At the r2SCAN-D4//ωB97X-D3(BJ) level, the gas-phase ion-pair formation e⁻ + CoMe(CO)3 → Co(CO)3⁺ + CH3⁻ + e⁻ (remark: not checked against measurements; a ground state's spin is unsure) shows a thermochemical threshold E_th(0 K) of 9.62 eV.